First-principles data

We ran PBEsol on Pd₄Ag₃Ga (I4/mmm) and found that its B_0 is 160 GPa.